Simulation summary

1. acid hydrolysis of the Zr–N bond by aqueous H3O⁺ in the ZrF3-NHZr(OH)3 cluster model of an oxidized zirconium nitride surface, 3 more waters included explicitly, 1 mol dm⁻³ etchant, proceeds by hydrolysis: ωB97M-V/SMD//B3LYP-D4 (remark: this method missed its lab check; the change with temperature is unreliable; the metal has fewer neighbors than in many solids, so may react far more easily than its film; the metal may hold too few waters; ωB97M-V's barriers on metals are below measured ones; forms with a further bridge, which can be much lower, were left out) activation free energy at 80 °C (largest rise from the reactants or any earlier minimum) 62.6 kJ mol⁻¹, log10 of the Eyring rate constant per bond (s⁻¹) at 80 °C and 1 M etchant 3.6, activation free energy at 160 °C (largest rise from the reactants or any earlier minimum) 62.7 kJ mol⁻¹, log10 of the Eyring rate constant per bond (s⁻¹) at 160 °C and 1 M etchant 5.4
2. hydroxylated m-HfO2(-111) with 2.3 terminal and 2.3 bridging OH groups per nm², band of the symmetric Hf-O stretch of OH bonded to two Hf (2 modes per cell) at the reacting site before the step O-H* + O-Hf(OH)3* → (O)2Hf(OH)2* + H2O (earlier: HfCl4 binds at O-H and loses Cl as HCl, then H2O replaces the grafted group's Cl with OH, releasing HCl (three times)), cell area 1.3 nm²: GGA-PBEsol (remark: such values missed their lab check in r2SCAN+rVV10; less sure, as it couples to atoms that were held) intensity-weighted band centre (harmonic) 490 cm-1
3. amorphous indium gallium zinc oxide with an atomic ratio of In:Ga:Zn = 4:1:1, O atom (bonded to 3 In and 1 Zn; 3.36 Å from the defect) at interstitial H (charge +1; as a hydroxyl; nearest metals Zn at 2.5 Å, In at 2.6 Å, In at 2.6 Å, In at 3.3 Å and Zn at 3.4 Å): LAK on r2SCAN geometries (remark: such values missed their lab check; a learned potential made the glass) ¹⁷O C_Q -2.68 MHz
4. polar orthorhombic (Pca21) ZrO2 with N on 1.56% of the anion sites and H on 1.56% of the anion sites, stress-free, Zr32O62NH cell, uniform polarization reversal with the polar and spacer layers swapping roles: r2SCAN+rVV10 (remark: not checked against measurements) polarisation switching barrier 48.5 meV per formula unit, energy of the polarization-reversed state with respect to the starting state, for a fixed dopant arrangement 17.6 meV per formula unit, half of the polarisation reversal 2P_s along the c-axis 53.2 μC cm⁻²
5. HZO in Pc, W_Hf-Al_Hf pair, polar orthorhombic phase, Hf and Zr in alternate (001) planes, charge -2, spin 3/2, about C1 symmetry, nucleus: W with 6 O at 2.07 to 2.17 Å, part of the defect and with the most spin: HSE (remark: transition-metal guests' couplings missed their lab check; the orbital term is left out, and may be large; the isotropic part lacks core polarization; in a test radical the isotropic part was over 25% off the all-electron value) anisotropic ¹⁸³W hyperfine coupling constant b (A∥ = a + 2b) 2.78 MHz
6. OH⁻ cleavage TS of the In-O bond of the In2O3 cluster model InF2(H2O)-OIn(OH)2(H2O) in aqueous solution, 3 further explicit waters, etchant at 1 mol/L, hydrolysis; at this point: In-O breaks: B3LYP-D4/C-PCM imag. freq. (abs. value) 67 cm-1
7. 2H-MoSe2:Br (P63/mmc, [Br] = 3.2×10²⁰ cm⁻³, 1% of Se sites), periodically doped bulk layered solid, neutral dopants, cell held at the pristine r2SCAN+rVV10 size and shape, no spin-orbit interaction: r2SCAN on r2SCAN+rVV10 geometries (remark: the same calculation in HSE06 missed its lab check) c-axis optical effective mass of the undoped host at the same electron density in the rigid-band approximation 0.583 mₑ, optical effective mass for E ⊥ c (pure host, rigid bands, equal electron count) 0.670 mₑ
8. hexagonal lanthanum oxide, vanadium substitutional on La, total magnetic moment 2 μB for q = 0 and 3 μB for q = -1: DD-r2SCAN (remark: one vibration describes it poorly; such values missed their lab check) Huang-Rhys parameter for charge state 0, from the relaxed geometry of charge state -1 47, effective phonon energy ħΩ in charge state 0, along the 0/-1 configuration coordinate 50 meV, effective phonon energy ħΩ in charge state -1, along the 0/-1 configuration coordinate 18 meV